Calculated properties

Crystal; Space group; Functional; Result
HgMnGa4Se8; C2, no. 5; r2SCAN+rVV10; electron effective mass 0.18 m_0
Eu2OI2; Ibam, no. 72; DFT-HSE06; calculated Eg (direct) 1.60 eV
IrPdGe2; Pmn21, no. 31; DFT-r2SCAN; "44 component of the elastic stiffness tensor in Voigt notation 104 GPa; 55 component of the elastic stiffness tensor in Voigt notation 81.3 GPa; 66 component of the elastic stiffness tensor in Voigt notation 89.9 GPa"
MnFeV4O12; C2, no. 5; r2SCAN+U; "conduction-band effective mass at 12° from [10−1] 2.9 m_0; conduction-band effective mass at 19° from [101] 7.0 m_0; electron effective mass along b 9.9 m_0"